First-principles data

Ir3ZnGa2 [P4/mmm] (partner: Cu(111)) was studied in a learned potential, on a structure that it relaxed and DFT didn't, where its interfacial work of adhesion to (111)-oriented copper, with both relaxation and energies from an ML potential rather than DFT equals 3.34 J m⁻² and its wetting ratio with the copper (111) surface predicted by a machine-learning force field on a geometry optimised by that force field and not by DFT equals 0.94.
Within a learned potential, on a structure that it relaxed and DFT didn't, ThCr2Si2-type Co₂LaSi₂ (partner: Cu(111), face: (0 0 1)) is found to have an interfacial work of adhesion to (111)-oriented copper, with both relaxation and energies from an ML potential rather than DFT of 2.87 J m⁻² and a wetting ratio with the copper (111) surface predicted by a machine-learning force field on a geometry optimised by that force field and not by DFT of 0.81.